DFT results

According to GLLB-SC, a (111)-oriented OsBa<sub>2</sub>H<sub>6</sub> surface (space group Fm-3m) (9.2 Å film) has a theoretical minimum direct band gap of 4.152 eV.
At the HSE06 level, CuHoAs<sub>2</sub> (space group P4/nmm) shows a magnetization M of 0.99 μB/atom.
At the HSE06 level, a (001)-oriented NiSbO<sub>2</sub> surface (space group C222<sub>1</sub>) (9.8 Å film) (remark: doubtful) shows a conduction band minimum below the vacuum level of 4.89 eV.
According to HISS+SOC, a (100)-oriented Zn<sub>2</sub>SnCdTe<sub>4</sub> surface (space group I-4) (16.3 Å film) has an ionization energy of 5.70 eV.